Calculated properties

We ran HSE06 with r2SCAN's spin-orbit shift on the Bi2Te2Se/GaS vdW heterojunction and found that its theoretical bandgap of GaS is 3.30 eV.
When cubic TmIn3(110)/cubic GaAs(110) is calculated with r2SCAN+rVV10, the minimum interfacial distance is 2.69 Å and the interface dipole is -0.996 eV.
When AlNiZr(20-21) surface (P-62m) (spin polarisation off) is calculated with r2SCAN, the surface energy is 2.11 J m⁻².
We ran r2SCAN+rVV10 with HSE06 band edges on the W0.75Mo0.25S2/HfS2 vdW heterojunction (remark: this method failed a lab check: barrier for holes) and found that its valence band offset Ev(HfS2) − Ev(Mo0.25W0.75S2) is -0.893 eV.
When F-43m BN(110) on Fddd BaAu2P4(001) is calculated with r2SCAN+rVV10, the minimum interfacial distance is 1.82 Å.
When the Ga0.1875In0.8125As/In0.9375Al0.0625P0.625Sb0.375 interface on a (001) GaAs0.125Sb0.875 substrate is calculated with HSE06 + SOC, the conduction band offset Ec(In0.9375Al0.0625P0.625Sb0.375) − Ec(In0.8125Ga0.1875As) is 0.506 eV, the valence band offset Ev(In0.8125Ga0.1875As) − Ev(In0.9375Al0.0625P0.625Sb0.375) is -0.179 eV, the theoretical bandgap of Ga0.1875In0.8125As is 0.321 eV and the theoretical bandgap of In0.9375Al0.0625P0.625Sb0.375 is 0.648 eV.
When Ba4Te2I3 (Immm) is calculated with r2SCAN, the enthalpy of formation is -2.00 eV atom⁻¹.
We ran r2SCAN on HfZr5C5 (Cm) and found that its enthalpy of formation is -0.98 eV atom⁻¹.
Experimentally, Mg on ZnS has a Schottky barrier for electrons of 0.82 eV (298 K, vacuum-cleaved surface, photoresponse). We ran r2SCAN with HSE06 band edges on ZnS(110) contacted by Mg (remark: this method failed a lab check: a barrier's change between two contacts on one III–V crystal; this method failed a lab check: a barrier's change between two nitrides or other such compounds on Si or Ge) and found that its φBn is 1.18 eV and its φBp is 2.18 eV.
When cubic Ag(111)/rhombohedral RbNdSe2(10-14), coincidence cell 2 is calculated with r2SCAN+rVV10 (remark: this method failed a lab check: work of separation), the W_sep is 0.721 J m⁻².
When Al0.5Ga0.5Sb/AlAs0.0625Sb0.9375 on Al0.5Ga0.5Sb(001) is calculated with HSE06 + SOC, the conduction band offset Ec(AlAs0.0625Sb0.9375) − Ec(Al0.5Ga0.5Sb) is 0.0635 eV, the valence band offset Ev(Al0.5Ga0.5Sb) − Ev(AlAs0.0625Sb0.9375) is 0.265 eV, the theoretical bandgap of Al0.5Ga0.5Sb is 1.19 eV and the theoretical bandgap of AlAs0.0625Sb0.9375 is 1.52 eV.
We ran r2SCAN+rVV10 on LiGaO2(100) covered by Ag(001) and found that its equilibrium interfacial distance d0 is 2.09 Å.
When tetragonal Sn(100)/rhombohedral CuAlO2(11-20) is calculated with r2SCAN+rVV10, the minimum interfacial distance is 2.48 Å and the interface dipole is 0.196 eV.
We ran HSE06 + SOC on the GaAs/In0.3125Al0.625Ga0.0625As0.8125P0.1875 interface on a (001) GaAs substrate and found that its conduction band offset Ec(In0.3125Al0.625Ga0.0625As0.8125P0.1875) − Ec(GaAs) is 0.214 eV, its valence band offset Ev(GaAs) − Ev(In0.3125Al0.625Ga0.0625As0.8125P0.1875) is 0.330 eV, its theoretical bandgap of GaAs is 1.30 eV and its theoretical bandgap of In0.3125Al0.625Ga0.0625As0.8125P0.1875 is 1.85 eV.
When tetragonal MnPt(001)/cubic PtP2(100) is calculated with r2SCAN+rVV10 (remark: this method failed a lab check: work of separation), the W_sep is 2.96 J m⁻².
We ran r2SCAN+rVV10 on Ibam SiSe2(100) on P42/mnm TiO2(100) and found that its W_sep is 0.160 J m⁻², its minimum interfacial distance is 3.08 Å and its interface dipole is -0.231 eV.